Calculated properties

crystal & space group & system & theory & result \\
\hline
orthorhombic tantalum tungsten molybdenum arsenide TaWMoAs3 & Amm2 & in the TaWMoP3 lattice & revTPSS & density of electronic states g(E) within roughly 0.2 eV on either side of the Fermi level 0.429 states/eV per atom \\
hexagonal tungsten sulfide WS2 & P6_3/mmc & in the WSe2 lattice & rVV10 & lowest optical-branch frequency at the BZ center (negative for an imaginary mode) 11.91 cm^-1 \\